Computed values

IrFeBa2O6 (space group P-3m1) / r²SCAN+U / Fe-projected spin moment magnitude from a calculation with spin-orbit coupling: 3.87 Bohr magnetons / Ir-projected spin moment magnitude from a calculation with spin-orbit coupling: 0.78 Bohr magnetons / total spin magnetic moment with spin-orbit coupling: 0.82 μB per formula unit
AgNi2La7 (space group P4/mbm) / r²SCAN / principal component of the electric field gradient at the nickel site: 6.18 ×10²¹ V/m² / asymmetry parameter of the electric field gradient at Ni: 0.50 / magnitude of the Ni quadrupole coupling constant: 24.2 MHz / Ni NQR frequency ν_NQR (highest line): 12.6 MHz / principal component of the electric field gradient at the silver site: 3.29 ×10²¹ V/m² / asymmetry parameter of the electric field gradient at Ag: 0.00